Calculated properties

- MgSe₂Zn [P4̄m2], Ta incorporated on the Mg sublattice, ordered alloy: HSE06 d_min(Ta–Se), q = +3 2.40 Å, off-centre displacement of the Ta atom at charge +3 0.01 Å